DFT (PBE) predicts that scheelite-type NaIO4 (I4_1/a, no. 88) has a rigidity modulus of 11.2 GPa and a Young's modulus of 29 GPa.

DFT (PBE) gives tetragonal Ni3PdS4 (P4_2/m, no. 84) a volumetric mass density of 5.54 g/cm3, a formation energy with respect to competing phases of 89 meV atom⁻¹, a cohesive energy Ec of 4.07 eV per atom and an electronic density of states at the Fermi level N(EF) of 0.19 per eV per atom.

r2SCANh predicts that LiTlO2 (Pmc21) has a computed band gap of 1.57 eV.

DFT (r2SCAN) predicts that cubic ScTaFe4 (F-43m, no. 216) has a V/N of 13.9 Å^3/atom.

hybrid DFT (HSE06) gives triclinic NiSe6Cl2 (P-1, no. 2) a computed lowest direct bandgap of 1.98 eV.

DFT (PBE) predicts that orthorhombic Zr2ZnGa7 (Imm2, no. 44) (NSP calculation) has a formation energy per atom of -0.36 eV per atom.

r2SCAN+rVV10 gives orthorhombic SrSn2Cl6 (Amm2, no. 38) a formation energy per atom of -1.78 eV per atom.

r2SCAN+U+rVV10 gives orthorhombic TlFeCl3 (Cmmm, no. 65) a volumetric mass density of 5.13 g/cm3.

DFT (r2SCAN) gives Ba2Ni3O5 (I-4m2) a volumetric mass density of 5.98 g/cm3, a formation energy with respect to competing phases of 140 meV atom⁻¹ and a cohesive energy Ec of 4.97 eV per atom.

DFT (r2SCAN) gives tetragonal SiO2 (P-42_1m, no. 113) a formation energy per atom of -2.99 eV per atom. As measured, SiO2 (phase not stated) has a formation enthalpy of -910.9 kJ/mol (298.15 K, solid).

r2SCAN+U predicts that monoclinic MnAl2BO6 (P2_1, no. 4) has a volumetric mass density of 4.11 g/cm3 and a formation energy with respect to competing phases of 50 meV atom⁻¹.

r2SCAN+U predicts that triclinic Fe5Nb2O12 (P1, no. 1) (remark: the magnetic order is undecided) has a highest magnetic moment on any atom of 3.95 μB, a μ0M of 0.00 T and an energy of the lowest non-ferromagnetic order relative to the ferromagnetic state of -122 meV per magnetic atom.

DFT (r2SCAN) gives rhombohedral Mn6Be7 (R-3m, no. 166) a V/N of 10.0 Å^3/atom.

DD-r2SCANH with spin-orbit coupling gives tetragonal ordered Hf0.5Zr0.5O2 (P-4m2, no. 115) a computed band gap of 6.70 eV.

DFT (r2SCAN) gives hexagonal LuCo4B (P6/mmm, no. 191) a volumetric mass density of 9.75 g/cm3, a formation energy with respect to competing phases of 50 meV atom⁻¹, a cohesive energy Ec of 5.14 eV per atom and an electronic density of states at the Fermi level N(EF) of 0.59 per eV per atom.

r2SCAN+D4 predicts that orthorhombic Te2Cl (Fmmm, no. 69) has a volumetric mass density of 5.15 g/cm3, a formation energy with respect to competing phases of 125 meV atom⁻¹ and an electronic density of states at the Fermi level N(EF) of 0.20 per eV per atom. When Te2Cl (Pnma) is measured, the density is 5.08 g/cm³ (single crystal, X-ray).